| compound | case | functional | remark | stable charge state with the Fermi level at the VBM of orthorhombic HfO2 [e] | most stable charge state for EF at the conduction band minimum of orthorhombic HfO2 [e] |
|---|---|---|---|---|---|
| O vacancy decorated with 2 F atoms in the interfacial region of orthorhombic HfO2(100) on amorphous SiO2 | located 0.3 Å inside the orthorhombic HfO2 layer from interface 1 | r2SCAN | one site in one model; shallow levels aren't counted | 2 | 0.00 |